## Ti6NbMoGe4 (C2/m)
r²SCAN results
ΔHf: -0.54 eV/atom

## VMoNbC3 (Imm2, orthorhombic)
HSE06 results
mean density of states in a window of roughly ±0.2 eV centred on EF: 0.423 states/eV per atom

## ordered Zn1.5Cd0.5GaPN4 (P1, triclinic)
PBEsol results
transverse acoustic velocity vT in polycrystalline form: 3.969 km/s
θD from elastic constants: 592.8 K

## Ta5Ni2 (I4/mmm, tetragonal), keeping the Ta5Pd2 lattice
r²SCAN results
mean density of states in a window of roughly ±0.2 eV centred on EF: 0.993 states/eV per atom

## SrO (P6_3/mmc, hexagonal), initially wurtzite
r2SCAN+D3(BJ) results
frequency of the lowest Γ-point optical mode (negative values denote imaginary frequencies): 125.5 cm-1
average electronic part of the relative permittivity: 3.161
orientationally averaged refractive index in the long-wavelength limit: 1.778
linear birefringence (e-ray index minus o-ray index): 0.005
experiment: SrO (Fm-3m): electronic permittivity = 3.31 (square of refractive index), refractive index = 1.87 (at 589.3 nm, 293 K)

## FeTaO4 (I-4m2)
r2SCAN0 results
total magnetic moment per atom: 0.00 Bohr magnetons per atom

## WV3C4 (Amm2)
PET-OMAD-S (machine-learned potential) results
bulk modulus K: 221 GPa

## ZrCu2Ga (Fm-3m, cubic), uniaxial strain ∥ [111]: -2.25%
SevenNet-0 (machine-learned potential) results
strain energy: 0.166 meV per atom
uniaxial normal stress (compression negative): -0.363 GPa